Computed values

Within MACE-MPA-0 (machine-learned potential), hexagonal Ga<sub>2</sub>PdAgTi<sub>2</sub> (P-6m2) (at a pressure of 12 GPa) is found to have a lowest zone-center optical phonon frequency (negative if imaginary) of 70.59 cm^-1.
Ga4AlP2Sb3 (R3m) was studied in r2SCAN meta-GGA, where its volume equals 25.3 Å³ per atom.
Within r2SCAN meta-GGA, Ca2PH (P-3m1) is found to have a calculated E<sub>gap</sub> of 1.07 eV.
Within HSE06 hybrid DFT, tetragonal B<sub>3</sub>As<sub>2</sub>Sb (I-4m2) ((001)-plane biaxial strain: +2%, cell clamped out of plane) is found to have a calculated E<sub>gap</sub> of 1.38 eV.
tetragonal GaAl<sub>2</sub>Co<sub>2</sub>Ir (I4/mmm) was studied in r2SCAN meta-GGA, where its magnetic moment equals 0.12 μ_B/atom.
orthorhombic PdIrO<sub>4</sub> (Cmmm) (+2.25% isotropic strain within the (001) plane) was studied in HSE06 hybrid DFT, where its magnetic moment equals 0.23 μ_B/atom.
Within DFT (PBEsol), CdHgSe2 (Cm) is found to have a lowest zone-center optical phonon frequency (negative if imaginary) of 21.43 cm^-1.
Within DFT (PBEsol), cubic PtFe<sub>2</sub> (Fd-3m) is found to have an E<sub>form</sub> of -0.09 eV per atom.